Simulation summary

Si0.5Ge0.5(100)-2×1 surface with one hydrogen atom bonded to each end of every dimer, reaction PCl3 → PCl2* + Cl* (opening one of the surface's Si-Ge bonds), lateral cell area 1.22 nm², under 10 Pa of gas | transition-state theory on ωB97M-V//r2SCAN+rVV10 (remark: r2SCAN+rVV10 missed its lab check on sticking probabilities; a lower path may exist; one random arrangement of the alloy; with estimated vibrations) | log10 of the first-order rate constant for reaction of the adsorbed species, in s⁻¹, at 250 °C -4.0
monoclinic (P21/c) ZrO2 with Ge on 25% of the cation sites, stress-free, one quasi-random Zr24Ge8O64 cell | DFT (PBEsol) (remark: not checked against measurements; the monoclinic phase is strongly distorted) | average ion-clamped dielectric constant ε_∞ 5.20
clean Si0.25Ge0.75(001)-2×1, band of the bend of SiH bonded to two Ge and Si (2 modes per cell) at the reacting site after the step SiH2Cl2(g) → SiHCl2* + H* (at the two atoms of one dimer (bare Si and bare Si)), in-plane cell area of 2.5 nm² | r2SCAN+rVV10 (remark: not checked against measurements; this method's intensities are noisy on Si and Ge, and weak ones by twofold or more; the product may have lower forms) | infrared intensity per cell for polarization perpendicular to the surface 0.8 km/mol
the gas-phase oxidative addition MoI4 + NH3 → MoH(NH2)I4 | ωB97X-D3(BJ) | transition-state entropy relative to the separated reactants at 298 K and 1 bar for the triplet pathway -141.2 J/(mol K) | ZPE(TS) − ZPE(separated reactants) for the triplet channel -6.8 kJ mol⁻¹
one Cd atom on a freestanding ML h-BN membrane with a single N-site vacancy (V_N) | rev-vdW-DF2 on r2SCAN+rVV10 geometries (remark: not checked against measurements) | through-sheet diffusion barrier from above, starting at the landing site 4.96 eV | E_b(bottom→top) through the sheet, referenced to the landing site 4.95 eV
O atom transfer from adsorbed HCO to the Si-terminated TaSi2(10-12) surface, leaving CH* | harmonic transition-state theory on r2SCAN+rVV10//rev-vdW-DF2 (remark: the same calculation in rev-vdW-DF2 missed its lab check on barriers) | base-10 logarithm of the forward reaction rate constant in s⁻¹ at 200 °C 10.6 | base-10 logarithm of the forward reaction rate constant in s⁻¹ at 300 °C 11.1 | base-10 logarithm of the forward reaction rate constant in s⁻¹ at 400 °C 11.4
monoclinic (P21/c) ZrO2 with Se on 1.56% of the anion sites, stress-free, Zr32O63Se cell | DFT-LDA (remark: not checked against measurements) | pseudocubic lattice parameter, shortest axis 5.094 Å | intermediate pseudocubic lattice constant 5.212 Å | largest of the three pseudocubic cell lengths 5.220 Å
nitrogen substituting for oxygen in amorphous indium gallium zinc oxide (In:Ga:Zn = 2:1:3), averaged over 3 sites with the defect anion coordinated by 3 In and 1 Zn, E_F at the CBM, referenced to ½N2 and ½O2 | HSE06 hybrid DFT (remark: a learned potential made the glass; not checked against measurements, and a related check on crystals missed) | charged-state formation energy (q = -1) 4.38 eV